Simulation summary

Crystal, Symmetry, Case, Theory, Remark, Result
monoclinic Bi₅SbSeTe₈, "Cm, No. 8", "sheet, 2-layer stack", PBE+D3(BJ), -, ionization potential 5.0 eV
2H delafossite CuAlO₂, -, "Mg_Al center, -1% biaxial strain in the (0001) plane, 1/8 doping", PBEsol, -, net spin moment of the cell 0.999 μB; largest spin moment on one atom 0.110 μB
triclinic Mg₂Cd₂HgTe₂Se₃, "P1, No. 1", -, r²SCAN+D3(BJ)-ATM, -, formation energy -0.8 eV/atom
Y, -, "(0001) film, ~11 Å thick, outermost Y replaced by La", PBEsol, -, work function 3.2 eV
orthorhombic LaSO, "Cmce, No. 64", -, PBEsol, -, calculated smallest direct gap 1.897 eV
Sn5S9Se, Cm, -, PBE+D3(BJ), -, volume 23 Å³/atom
AuSn2In2, C2, "Li substituting for Au (site 1 of 2), 1 in 6", LDA, -, density of states within about 0.4 eV of the Fermi level 0.417 states/eV per atom
monoclinic Al₂PAs, "Cm, No. 8", "V_As⁰ center (site 3 of 3), cell size N_atoms = 48", optB86b-vdW, "doubtful: the moment doesn't fit the electron count, so bands are partly filled on this k-mesh", net spin moment of the cell 0.874 μB; largest spin moment on one atom 0.039 μB